First-principles data

Crystal	Case	Theory	Remark	Result
amorphous In-Ga-Zn-O (In:Ga:Zn = 1:3:6)	O atom (bonded to 1 Ga and 3 Zn at 1.89 to 2.46 Å), defect-free, quenched sample 6	LAK on r²SCAN geometries	such values missed their lab check; a learned potential made the glass	quadrupole coupling C_Q of ¹⁷O -4.19 MHz
amorphous Ga-Zn oxide (Ga:Zn = 5:1)	O atom (neighbours Ga at 1.82 Å (which has 4 O), Ga at 1.89 Å (5 O), Zn at 2.02 Å (4 O); 2.53 Å from the defect) at an O vacancy holding one H (charge +1; as H on metal; the missing O was bonded to 2 Ga and 1 Zn; nearest metals Ga at 1.8 Å, Ga at 2.2 Å, Zn at 2.4 Å, Ga at 2.9 Å and Ga at 3.1 Å)	r2SCAN meta-GGA	such values missed their lab check; a learned potential made the glass	quadrupole coupling C_Q of ¹⁷O 5.00 MHz; field-gradient asymmetry η 0.68
amorphous indium gallium oxide with an atomic In:Ga ratio of 2:1	O atom (bonded to 3 In and 1 Ga; 3.11 Å from the defect) at an O vacancy (charge +2; the missing O was bonded to 2 In and 1 Ga; nearest metals Ga at 2.0 Å, In at 2.3 Å, In at 2.6 Å, Ga at 2.9 Å and Ga at 3.7 Å)	r2SCAN meta-GGA	such values missed their lab check; a learned potential made the glass; the sign means little, as η is near 1	quadrupole coupling C_Q of ¹⁷O 3.21 MHz; field-gradient asymmetry η 0.97
amorphous In-Ga-Zn oxide (In:Ga:Zn = 5:1:3)	O atom (bonded to 2 In and 1 Ga; 3.28 Å from the defect) at an O vacancy (charge +2; the missing O was bonded to 2 In and 2 Zn; nearest metals Zn at 2.4 Å, In at 2.6 Å, Zn at 2.6 Å, In at 2.7 Å and In at 3.3 Å)	HSE06 on r²SCAN geometries	such values missed their lab check; a learned potential made the glass; includes a lasting rearrangement of the glass	quadrupole coupling C_Q of ¹⁷O 4.14 MHz
amorphous indium gallium oxide with an atomic In:Ga ratio of 1:1	O atom (bonded to 3 In and 1 Ga; 2.18 Å from the defect) at an O vacancy (charge +2; the missing O was bonded to 3 In and 1 Ga; nearest metals In at 2.0 Å, In at 2.1 Å, Ga at 2.3 Å, In at 2.5 Å and Ga at 3.3 Å)	LAK on r²SCAN geometries	such values missed their lab check; a learned potential made the glass	quadrupole coupling C_Q of ¹⁷O 2.66 MHz
amorphous Ga-Zn oxide (Ga:Zn = 1:1)	O atom (bonded to 2 Ga and 2 Zn; 2.71 Å from the defect) at an O vacancy holding one H (charge -1; as H on metal; the missing O was bonded to 2 Ga and 1 Zn; nearest metals Zn at 1.7 Å, Ga at 1.7 Å, Ga at 2.1 Å, Zn at 3.4 Å and Ga at 3.5 Å)	HSE06 on r²SCAN geometries	such values missed their lab check; a learned potential made the glass; metals trap two of the electrons	quadrupole coupling C_Q of ¹⁷O -2.59 MHz
amorphous indium gallium oxide with an atomic In:Ga ratio of 1:5	O atom (bonded to 1 In and 2 Ga; 2.65 Å from the defect) (the lower in coupling of 2 such) at interstitial H (charge -1; as H on metal; nearest metals Ga at 1.6 Å, In at 2.0 Å, In at 3.3 Å, Ga at 3.4 Å and Ga at 3.5 Å)	HSE06 on r²SCAN geometries	such values missed their lab check; a learned potential made the glass; usually not the lowest form at this charge; the sign means little, as η is near 1	quadrupole coupling C_Q of ¹⁷O -4.35 MHz
amorphous Ga-Zn oxide (Ga:Zn = 2:1)	O atom (bonded to 2 Ga and 1 Zn; 3.97 Å from the defect) at interstitial H (charge +1; as a hydroxyl; nearest metals Ga at 2.3 Å, Ga at 2.4 Å, Ga at 2.6 Å, Ga at 3.3 Å and Ga at 3.3 Å)	LAK on r²SCAN geometries	such values missed their lab check; a learned potential made the glass	quadrupole coupling C_Q of ¹⁷O 4.41 MHz
amorphous indium zinc oxide with an atomic In:Zn ratio of 2:1	O atom (bonded to 3 In and 1 Zn; 2.87 Å from the defect) at an O vacancy (charge +2; the missing O was bonded to 2 In and 2 Zn; nearest metals Zn at 2.1 Å, In at 2.4 Å, Zn at 2.5 Å, In at 2.7 Å and In at 3.2 Å)	LAK on r²SCAN geometries	such values missed their lab check; a learned potential made the glass	quadrupole coupling C_Q of ¹⁷O 3.14 MHz
amorphous In-Ga-Zn oxide (In:Ga:Zn = 5:1:6)	O atom (bonded to 1 In, 1 Ga and 2 Zn; 2.72 Å from the defect) at an O vacancy (charge 0; the missing O was bonded to 1 In, 1 Ga and 2 Zn; nearest metals Ga at 1.4 Å, Zn at 1.6 Å, Zn at 1.7 Å, In at 2.7 Å and Zn at 3.3 Å)	r2SCAN meta-GGA	such values missed their lab check; a learned potential made the glass; the sign means little, as η is near 1	quadrupole coupling C_Q of ¹⁷O -2.43 MHz; field-gradient asymmetry η 0.92
amorphous In-Ga-Zn-O (In:Ga:Zn = 1:2:1)	O atom (bonded to 3 In and 1 Ga; to 2 In and 1 Ga without the defect; 2.67 Å from the defect) at an O vacancy with one H 3.9 Å away (charge -1; as H on metal; the missing O was bonded to 1 In and 2 Ga; the metals nearest to the vacant site are In at 1.4 Å, Ga at 1.7 Å, Zn at 2.2 Å, Ga at 2.8 Å and Zn at 3.6 Å)	r2SCAN meta-GGA	such values missed their lab check; a learned potential made the glass; metals trap two of the electrons, and in HSE06 such forms are almost never as stable as charge +1; the sign means little, as η is near 1	quadrupole coupling C_Q of ¹⁷O 2.26 MHz; field-gradient asymmetry η 0.93
amorphous In-Ga-Zn-O (In:Ga:Zn = 2:1:1)	O atom (bonded to 3 In; to 4 In without the defect; 3.22 Å from the defect) at an O vacancy holding two H (charge +2; as one H on metal and a hydroxyl; the missing O was bonded to 1 In, 2 Ga and 1 Zn; nearest metals Ga at 1.7 Å, Zn at 2.0 Å, In at 2.2 Å, Ga at 2.9 Å and In at 3.8 Å)	r2SCAN meta-GGA	such values missed their lab check; a learned potential made the glass	quadrupole coupling C_Q of ¹⁷O 2.26 MHz; field-gradient asymmetry η 0.84
amorphous indium gallium oxide with an atomic In:Ga ratio of 1:2	O atom (bonded to 3 Ga; 3.55 Å from the defect) at interstitial H (charge -1; as a hydroxyl; nearest metals Ga at 2.4 Å, In at 2.7 Å, Ga at 2.8 Å, Ga at 3.1 Å and Ga at 3.2 Å)	HSE06 on r²SCAN geometries	such values missed their lab check; a learned potential made the glass; metals trap two of the electrons, and in HSE06 such forms are almost never as stable as charge +1; includes a lasting rearrangement of the glass	quadrupole coupling C_Q of ¹⁷O 6.61 MHz
amorphous In-Ga-Zn oxide (In:Ga:Zn = 2:1:3)	O atom (of a hydroxyl; neighbours In at 2.16 Å (which has 6 O), In at 2.20 Å (6 O), In at 2.36 Å (6 O); H at 0.975 Å; 0.98 Å from the defect) at interstitial H (charge +1; as a hydroxyl; nearest metals In at 2.5 Å, Zn at 2.6 Å, In at 2.6 Å, Zn at 2.7 Å and Zn at 2.8 Å)	r2SCAN meta-GGA	such values missed their lab check; a learned potential made the glass	quadrupole coupling C_Q of ¹⁷O -6.01 MHz; field-gradient asymmetry η 0.64
amorphous In-Zn oxide (In:Zn = 1:5)	O atom (bonded to 4 Zn; 3.18 Å from the defect) at an O vacancy (charge 0; the missing O was bonded to 4 Zn; nearest metals Zn at 1.6 Å, Zn at 1.7 Å, Zn at 1.8 Å, Zn at 2.0 Å and Zn at 3.4 Å)	LAK on r²SCAN geometries	such values missed their lab check; a learned potential made the glass	quadrupole coupling C_Q of ¹⁷O -1.71 MHz
amorphous In-Ga-Zn-O (In:Ga:Zn = 3:1:1)	O atom (bonded to 3 In and 1 Ga; 3.48 Å from the defect) at an O vacancy with one H 2.8 Å away (charge -1; as H on metal; the missing O was bonded to 3 In and 1 Ga; the metals nearest to the vacant site are Ga at 1.4 Å, In at 2.0 Å, In at 2.5 Å, In at 3.6 Å and Ga at 3.9 Å)	HSE06 on r²SCAN geometries	such values missed their lab check; a learned potential made the glass; metals trap two of the electrons, and in HSE06 such forms are almost never as stable as charge +1	quadrupole coupling C_Q of ¹⁷O 2.00 MHz